| compound | system | method | low-frequency dielectric constant | lab value |
|---|---|---|---|---|
| ramsdellite-type titanium dioxide | biaxially strained by +2.4% in the (100) plane | DFT (PBEsol) | 159 | unstrained TiO2 (rutile, P42/mnm): static permittivity 100 (static) |